First-principles data

The reaction Si-H* + Si2Cl6 → Si-Si(SiCl3)Cl2* + HCl on dimerized Si(100)-(2×1) surface saturated with one H atom per dimer atom (1.18 nm² supercell, gas pressure 10 Pa) was studied in transition-state theory on optB88-vdW//r2SCAN+rVV10 (remark: r2SCAN+rVV10 missed its lab check on sticking probabilities; with estimated vibrations), where its log10 of the site-normalised net rate (s⁻¹) at 150 °C, parallel reactions not considered equals -14.5, its log10 of the site-normalised net rate (s⁻¹) at 250 °C, parallel reactions not considered equals -11.9, its log10 of the site-normalised net rate (s⁻¹) at 350 °C, parallel reactions not considered equals -10.0 and its log10 of the site-normalised net rate (s⁻¹) at 450 °C, parallel reactions not considered equals -8.7.
The reaction O-H* + SiH3Me → O-SiH2Me* + H2 (SiH3Me = methylsilane) on amorphous Al2O3 surface with an OH density of 7.2 nm⁻² (1.11 nm² supercell, gas pressure 10 Pa) was studied in transition-state theory on ωB97M-V//r2SCAN+rVV10 (remark: r2SCAN+rVV10 missed its lab check on sticking probabilities; a higher saddle may lie on the way; includes a surface proton's move; one patch of a glass that a learned potential made; other bonds change too; the slab has a lower form), where its log10 of the site-normalised net rate (s⁻¹) at 150 °C, parallel reactions not considered equals -5.3, its log10 of the site-normalised net rate (s⁻¹) at 250 °C, parallel reactions not considered equals -4.4, its log10 of the site-normalised net rate (s⁻¹) at 350 °C, parallel reactions not considered equals -3.9 and its log10 of the site-normalised net rate (s⁻¹) at 450 °C, parallel reactions not considered equals -3.4.
The reaction MoO2Cl2 → MoOCl2* + O* at a full inhibitor layer of hexanethiol (bound by HexSH → C6H13* + S* + ½ H2; 2.6 per nm²) on bare molybdenum(110) (1.54 nm² supercell, gas pressure 10 Pa) was studied in transition-state theory on r2SCAN+rVV10 (remark: not checked against measurements; from a constrained structure, not a true saddle; other bonds change too; the inhibitors move aside, over an unknown barrier; the product can fall back, so it assumes a further step that takes 1 s; with estimated vibrations), where its log10 of the site-normalised net rate (s⁻¹) at 250 °C, parallel reactions not considered equals 1.4, its log10 of the site-normalised net rate (s⁻¹) at 400 °C, parallel reactions not considered equals 1.1 and its log10 of the site-normalised net rate (s⁻¹) at 550 °C, parallel reactions not considered equals 0.8.
The reaction [C4H9O3P]H* + MoO2Cl2 → [C4H9O3P]MoOCl2(OH)* at a full inhibitor layer of butylphosphonic acid (bound by BuPO3H2 + OH* → PC4H10O3* + H2O; 3.3 per nm²), less one molecule per cell, on amorphous HfO2 surface with an OH density of 6.7 nm⁻² (1.19 nm² supercell, gas pressure 10 Pa) was studied in transition-state theory on rev-vdW-DF2//r2SCAN+rVV10 (remark: not checked against measurements; one patch of a glass that a learned potential made; the product can fall back, so it assumes a further step that takes 1 s; with estimated vibrations), where its log10 of the site-normalised net rate (s⁻¹) at 250 °C, parallel reactions not considered equals -7.8, its log10 of the site-normalised net rate (s⁻¹) at 400 °C, parallel reactions not considered equals -9.1 and its log10 of the site-normalised net rate (s⁻¹) at 550 °C, parallel reactions not considered equals -10.0.
Within transition-state theory on r2SCAN+rVV10, the reaction Ru(EtCp)2 → C14H17Ru* + H* (by C-H scission, on the surface's metal atoms; Ru(EtCp)2 = bis(ethylcyclopentadienyl)ruthenium) at a full inhibitor layer of 3-hexyne (bound by hexyne → C6H9* + ½ H2; 2.8 per nm²), less one molecule per cell, on pristine (100) surface of TiN (1.78 nm² supercell, gas pressure 10 Pa) (remark: not checked against measurements; assumes that the H is carried off; its electronic state is in doubt; with estimated vibrations) is found to have a log10 of the site-normalised net rate (s⁻¹) at 150 °C, parallel reactions not considered of -9.1, a log10 of the site-normalised net rate (s⁻¹) at 250 °C, parallel reactions not considered of -7.5 and a log10 of the site-normalised net rate (s⁻¹) at 350 °C, parallel reactions not considered of -6.4.
Within transition-state theory on ωB97M-V//r2SCAN+rVV10, the reaction N-H* + SiMe3(OMe) → N-SiMe3* + MeOH (SiMe3(OMe) = methoxytrimethylsilane) on a-Si3N4 surface bearing 4.3 NH2 groups and 4.3 NH groups per nm² (1.16 nm² supercell, gas pressure 10 Pa) (remark: r2SCAN+rVV10 missed its lab check on sticking probabilities; a higher saddle may lie on the way; its edge-sharing tetrahedra may be unusually reactive; one patch of a glass that a learned potential made; the slab has a lower form) is found to have a log10 of the site-normalised net rate (s⁻¹) at 150 °C, parallel reactions not considered of -11.9, a log10 of the site-normalised net rate (s⁻¹) at 250 °C, parallel reactions not considered of -10.2, a log10 of the site-normalised net rate (s⁻¹) at 350 °C, parallel reactions not considered of -9.0 and a log10 of the site-normalised net rate (s⁻¹) at 450 °C, parallel reactions not considered of -8.2.
Within transition-state theory on r2SCAN+rVV10, the reaction MoO2Cl2 → MoOCl2* + O* on adsorbate-free (111) surface of CoSi2 whose outermost trilayer is Si-Co-Si (1.10 nm² supercell, gas pressure 10 Pa) (remark: this method missed its lab check on sticking probabilities; a higher saddle may lie on the way; other bonds change too; the adsorbed molecule has a nearly broken bond; the product can fall back, so it assumes a further step that takes 1 s; with estimated vibrations) is found to have a log10 of the site-normalised net rate (s⁻¹) at 150 °C, parallel reactions not considered of -6.1, a log10 of the site-normalised net rate (s⁻¹) at 250 °C, parallel reactions not considered of -5.0, a log10 of the site-normalised net rate (s⁻¹) at 350 °C, parallel reactions not considered of -4.2 and a log10 of the site-normalised net rate (s⁻¹) at 450 °C, parallel reactions not considered of -3.6.
The reaction O-H* + Ta(NMe2)5 → O-Ta(NMe2)4* + HNMe2 (Ta(NMe2)5 = pentakis(dimethylamido)tantalum) on methylated amorphous SiO2 with 2.8 Si-CH3/nm² and 1.4 OH/nm² (model of SiOCH) (1.45 nm² supercell, gas pressure 10 Pa) was studied in transition-state theory on optB88-vdW//r2SCAN+rVV10 (remark: r2SCAN+rVV10 missed its lab check on sticking probabilities; one patch of a glass that a learned potential made; the slab may have a lower form), where its log10 of the site-normalised net rate (s⁻¹) at 150 °C, parallel reactions not considered equals 4.1, its log10 of the site-normalised net rate (s⁻¹) at 250 °C, parallel reactions not considered equals 4.1, its log10 of the site-normalised net rate (s⁻¹) at 350 °C, parallel reactions not considered equals 4.0 and its log10 of the site-normalised net rate (s⁻¹) at 450 °C, parallel reactions not considered equals 4.0.
Within transition-state theory on r2SCAN+rVV10, the reaction MoCl5 → MoCl4* + Cl* at a full inhibitor layer of acetylacetone (enol) (bound by Hacac → C5H7O2* + ½ H2; 2.7 per nm²) on bare W(110) (1.48 nm² cell, gas at 10 Pa) (remark: not checked against measurements; an unconfirmed saddle; other bonds change too; the inhibitors move aside, over an unknown barrier; the product can fall back, so it assumes a further step that takes 1 s; with estimated vibrations) is found to have a log10 of the site-normalised net rate (s⁻¹) at 250 °C, parallel reactions not considered of 2.5, a log10 of the site-normalised net rate (s⁻¹) at 400 °C, parallel reactions not considered of -0.2 and a log10 of the site-normalised net rate (s⁻¹) at 550 °C, parallel reactions not considered of -2.7.
The reaction C6H6N* + H2O → aniline + OH* at a full inhibitor layer of aniline (bound by aniline + OH* → C6H6N* + H2O; 2.7 per nm²) on amorphous TiO2 surface with an OH density of 4.1 nm⁻² (1.46 nm² supercell, gas pressure 10 Pa) was studied in transition-state theory on HSE06-D3(BJ)//r2SCAN+rVV10 (remark: r2SCAN+rVV10 missed its lab check on layers' densities and losses; a lower path may exist; one patch of a glass that a learned potential made), where its log10 of the site-normalised net rate (s⁻¹) at 150 °C, parallel reactions not considered equals 1.9, its log10 of the site-normalised net rate (s⁻¹) at 250 °C, parallel reactions not considered equals 1.7, its log10 of the site-normalised net rate (s⁻¹) at 350 °C, parallel reactions not considered equals 1.6 and its log10 of the site-normalised net rate (s⁻¹) at 450 °C, parallel reactions not considered equals 1.5.
The reaction HfCp2Cl2 → Hf(C5H5)2Cl* + Cl* (HfCp2Cl2 = dichlorobis(cyclopentadienyl)hafnium) on bare copper(111) (0.88 nm² supercell, gas pressure 10 Pa) was studied in transition-state theory on r2SCAN+rVV10 (remark: this method missed its lab check on sticking probabilities; the product can fall back, so it assumes a further step that takes 1 s), where its log10 of the site-normalised net rate (s⁻¹) at 150 °C, parallel reactions not considered equals -3.3, its log10 of the site-normalised net rate (s⁻¹) at 250 °C, parallel reactions not considered equals -5.2, its log10 of the site-normalised net rate (s⁻¹) at 350 °C, parallel reactions not considered equals -6.5 and its log10 of the site-normalised net rate (s⁻¹) at 450 °C, parallel reactions not considered equals -7.4.
The reaction HfCl4 → HfCl3* + Cl* at a full inhibitor layer of benzotriazole (bound by benzotriazole → C6H5N3*; 1.9 per nm²), less one molecule per cell, on bare ruthenium(0001) (1.57 nm² supercell, gas pressure 10 Pa) was studied in transition-state theory on r2SCAN+rVV10 (remark: not checked against measurements; the product can fall back, so it assumes a further step that takes 1 s; with estimated vibrations), where its log10 of the site-normalised net rate (s⁻¹) at 150 °C, parallel reactions not considered equals -0.4, its log10 of the site-normalised net rate (s⁻¹) at 250 °C, parallel reactions not considered equals -0.2 and its log10 of the site-normalised net rate (s⁻¹) at 350 °C, parallel reactions not considered equals 0.0.